We ran rev-vdW-DF2 on Y_Mo–V_Se complex in free-standing monolayer 2H-MoSe2 (remark: not checked against measurements) and found that its formation energy when neutral (from hcp Y, bcc Mo and solid Se) is 2.39 eV.

We ran HSE06 on freestanding monolayer h-BN with Pb substituted at the N site (remark: depends on the cell's size; a lower bound, as the guest's own compounds aren't counted; not checked against measurements) and found that its formation energy in charge state 0, B-rich conditions, with Pb in equilibrium with fcc Pb is 6.18 eV and its formation energy in charge state 0, N-rich conditions, with Pb in equilibrium with fcc Pb is 8.85 eV.